Simulation summary

monoclinic Al8Mo3 [C2/m, monoclinic], V_AlV_Mo, cell_angle_beta 101 / r2SCAN meta-GGA (remark: this method missed its lab check on diffusion in compounds; a lower path may exist; uses lower magnetic states in which it wasn't relaxed; the path runs obliquely to this direction) / activation energy for migration along [100] 3.78 eV / E_a for diffusion ∥ a, including the formation energy, stoichiometric material at 300 °C 6.91 eV / diffusion barrier along [100] with the lowest metastable state along the pathway as the energy zero 3.42 eV
β-Ga2O3, vacancy on the O sublattice, most stable configuration of each charge state / HSE06 hybrid DFT (remark: not checked against measurements) / relaxation volume (charge state +2, electron reservoir at the VBM) 5.3 Å³ / relaxation volume (charge state +2, electron reservoir at the CBM) 20.1 Å³ / biaxial strain coefficient of the formation energy ((001) plane, tensile strain positive) in charge state +2, Fermi energy at the valence-band maximum -42 meV/% / strain derivative of the defect formation energy under uniaxial tension along [100], charge state +2, Fermi level at the VBM 9 meV/%